{"formula": "adsorbed Mo atom on the Si-terminated (110) surface of Mo3Si carrying 14.8 preadsorbed Si per nm²", "case": "supercell area of 1.35 nm²", "xc": "rev-vdW-DF2", "remark": "this method missed its lab check on clean surfaces; the layer has a lower arrangement that the search missed", "formation energy referenced to solid Mo [eV]": 0.62, "adsorption energy penalty vs. the clean surface (positive = weaker binding) [eV]": -0.57}
{"formula": "SnCl4 + BBr3 → SnBrCl3 + BBr2Cl (gas-phase ligand exchange)", "xc": "transition-state theory with Eckart tunneling on PW6B95-D3(BJ)//ωB97X-D3(BJ)", "remark": "not checked against measurements; part of the path wasn't followed, so the barrier may be higher", "log₁₀[k∞(100 °C)/(cm³ molec⁻¹ s⁻¹)]": -21.5, "log₁₀[k∞(200 °C)/(cm³ molec⁻¹ s⁻¹)]": -20.1, "log₁₀[k∞(300 °C)/(cm³ molec⁻¹ s⁻¹)]": -19.2, "log₁₀[k∞(400 °C)/(cm³ molec⁻¹ s⁻¹)]": -18.5}
{"formula": "interstitial B at the coincidence interface of tetragonal WSi2(110) with N-terminated TiN(111)", "case": "one solute atom per 0.71 nm², matched at 4:9 surface cells, rotated by 0.2°, TiN strained by 1.2% and 0.4%", "xc": "r²SCAN", "remark": "this method missed its lab check; an idealized interface, with no sites tried inside the TiN; the fracture surfaces are metastable", "Rice-Wang ΔW_sep per solute, solute retained on the cleaved TiN surface (< 0 embrittling) [eV]": -1.73, "segregation-induced change in W_sep per unit area (solute staying on the TiN fracture surface) [J/m^2]": -0.39}
{"formula": "alpha-quartz O2Si", "case": "Al(Si)–Al(Si) pair, charge-state-specific ground-state geometry", "xc": "HSE", "remark": "not checked against measurements", "relaxation volume in charge state 0 [Å3]": 27.0, "formation energy sensitivity to equibiaxial tensile strain in the (001) plane for the defect with charge 0, ∂E_form/∂ε [meV/%]": -146, "lowest slope of formation energy vs. tensile strain among defect orientations, uniaxial stress along [100], charge 0 [meV/%]": -93, "rate of change of the formation energy with uniaxial-stress tensile strain along [100], q = 0, highest value over orientations [meV/%]": -28}
{"formula": "N2H4* → 2 NH2* on NH-precovered Ru(10-15) (8.9 NH/nm²)", "case": "supercell area of 1.35 nm²", "xc": "harmonic transition-state theory on optB88-vdW//rev-vdW-DF2", "remark": "the same calculation in rev-vdW-DF2 missed its lab check on clean surfaces' barriers; the layer rearranges into a higher form than its reference, and a lower one may exist; any barrier to entering the layer is left out", "base-10 logarithm of the reaction probability per incident gas molecule at 300 °C, if not blocked by the layer": -0.4}
{"formula": "amorphous oxide of Ga and Zn in the atomic ratio 1:1", "case": "O atom (bonded to 2 Ga and 1 Zn; 3.35 Å from the defect) at an O vacancy holding one H (charge +1; as H on metal; the missing O was bonded to 2 Ga and 2 Zn; nearest metals Ga at 1.8 Å, Ga at 2.1 Å, Zn at 2.4 Å, Zn at 2.4 Å and Zn at 3.5 Å)", "xc": "HSE06 on r²SCAN geometries", "remark": "such values missed their lab check; a learned potential made the glass", "NQCC C_Q for ¹⁷O [MHz]": 2.33}
{"formula": "gas-phase abstraction MoH2(EtCp)2 + NH2 → MoH(EtCp)2 + NH3", "xc": "transition-state theory with Eckart tunneling on PW6B95-D3(BJ)//ωB97X-D3(BJ)", "remark": "not checked against measurements; overstated, as the saddle lies below the reactants", "log₁₀[k∞(100 °C)/(cm³ molec⁻¹ s⁻¹)]": -11.5, "log₁₀[k∞(200 °C)/(cm³ molec⁻¹ s⁻¹)]": -11.8, "log₁₀[k∞(300 °C)/(cm³ molec⁻¹ s⁻¹)]": -12.0, "log₁₀[k∞(400 °C)/(cm³ molec⁻¹ s⁻¹)]": -12.1}
{"formula": "N vacancy near the SiO2/Al0.25Ga0.75N interface, polar faces of Al0.25Ga0.75N", "case": "Al0.25Ga0.75N side of interface 2, the N-face (000-1) of Al0.25Ga0.75N facing SiO2, 5.8 Å in, 2 Al and 2 Ga neighbours", "xc": "HSE", "remark": "one site in one model; includes a wider rearrangement of the stack; not converged with the cell's size; an unsure charge correction; this method missed its lab check; includes rebonding", "ΔQ (+3/+1) [amu^½ Å]": 7.5}